Calculated properties

## amorphous form of InGaZnO4, O atom (bonded to 2 In, 1 Ga and 1 Zn; 3.40 Å from the defect) at an O vacancy holding one H (charge -1; as H on metal; the missing O was bonded to 2 Ga and 1 Zn; nearest metals Ga at 1.9 Å, Zn at 2.5 Å, Ga at 2.9 Å, Ga at 3.1 Å and In at 3.6 Å)
r²SCAN results
remark: not checked against measurements; a learned potential made the glass; metals trap two of the electrons, and in HSE06 such forms are almost never as stable as charge +1; includes a lasting rearrangement of the glass; without the cell's charged background, about 0.2 eV higher per unit of positive charge; with the core hole its sign may differ
initial-state O 1s core-level binding energy shift relative to the O average in the defect-free film: -0.02 eV
initial-state O 1s core-level shift (CLS) from the same atom's binding energy in the pristine structure: -0.25 eV